{"formula": "P at the Σ13 (510)[001] STGB in bcc Mo", "case": "one solute atom per 0.76 nm²", "xc": "RPBE", "remark": "the same calculation in r2SCAN missed its lab check", "E_seg,min (from a bulk Mo substitutional site, negative if bound) [eV]": -2.30}